Calculated properties

Compound	Space group	System	Theory	Remark	Result
tantalum tin antimonide (Ta6SnSb)	Pm-3, cubic	(110) face, half a layer of SnSb termination above 2 Ta	r2SCAN	-	γ_surf 2.19 J m⁻²
zirconium lead selenide (Zr5Pb3Se)	P63/mcm, hexagonal	(0001) face, half a layer of Zr2Se termination above Zr3Pb3	r2SCAN	-	work function Φ 3.52 eV
ordered Hg0.5Zn0.5S	Cm, monoclinic	substitutional Fe impurity at the Zn site (Fe(Zn)), 2a (0.49, 0, 0.48), allowed μ_i giving the lowest defect ΔH_f	r²SCAN with HSE06 band edges	further charges may be stable	formation energy for E_F in the middle of the band gap 0.06 eV
rock-salt YN	Fm-3m	-	r²SCAN with HSE06 band edges	-	Fermi-level limit for hole doping measured upward from the top of the valence band 0.05 eV; n-type Fermi-level limit below the conduction band edge -2.58 eV
(110) MnZnSiO4 surface	Cmcm, orthorhombic	half a layer of Mn termination above 3 O, from the bulk band edges	r²SCAN+U	-	EA 2.18 eV
(10-11) four-layer hexagonal barium ruthenate surface	-	BaO3 termination above Ba	r2SCAN	-	work function Φ 3.46 eV
scandium oxysulfide	P63/mmc, hexagonal	vacant O site (Va(O))	r²SCAN with HSE06 band edges	further charges may be stable	number of unpaired electrons in the +2 charge state 0.00; number of unpaired electrons in the +1 charge state 1; number of unpaired electrons in the 0 charge state 0.00
TiGeO4	P21/c	Pm on Ti's site	HSE06	further charges may be stable; 4f levels left out	E(0/−1) - E_VBM 0.38 eV; E_CBM - E(0/−1) 2.84 eV
barium iridium phosphide (BaIr2P2)	I4/mmm, tetragonal	(103) face, Ir termination above P	r2SCAN	-	work function Φ 3.75 eV
barium neodymium cobalt oxide (BaNd2CoO5)	Immm, orthorhombic	(013) face, O termination above O and Nd, from the bulk band edges	HSE06	4f levels left out	ionization potential (IP) 4.45 eV
RbBSe3	P21/c, monoclinic	vacant B site (Va(B))	r²SCAN+rVV10 with HSE06 band edges	further charges may be stable	zero-phonon line for electron capture in charge state 0 1.54 eV; relaxation energy for electron capture in charge state 0 0.58 eV; average phonon energy ⟨ħω⟩ for electron trapping at a defect of charge 0 24 meV; lower limit on the Huang–Rhys factor for electron capture by a center of charge 0 24.6; classical electron capture barrier for charge state 0 0.40 eV; luminescence band maximum for radiative capture of an electron by the defect with charge 0 0.96 eV
YMg4Cu	Cmmm	neutral Mg vacancy, site 2a at 0 0 0, Mg-rich	r2SCAN	-	unrelaxed defect formation energy 1.12 eV; net moment change 0.0 μ_B
(110) intermetallic Ca5AuZn2 surface	I4/mcm, tetragonal	Zn termination above 2 Ca	r2SCAN	-	work function Φ 3.18 eV
ordered Mg0.5Zn0.5O	R-3m, rhombohedral	neutral vacant Zn site (Va(Zn)), Zn-rich	r2SCAN	-	ΔE_f 5.43 eV
Heusler Rh2MnGe	Fm-3m	(100) surface, ending in half a plane of MnGe over 2 Rh	r2SCAN	-	local magnetic moment of the topmost Mn atoms 4.23 μ_B; local magnetic moment of the topmost Rh atoms 0.28 μ_B
BaZrO3	I4/mcm	neutral O vacancy, site 4a at 0 0 0.25, O-rich	r2SCAN	-	unrelaxed defect formation energy 7.05 eV; net moment change 0.0 μ_B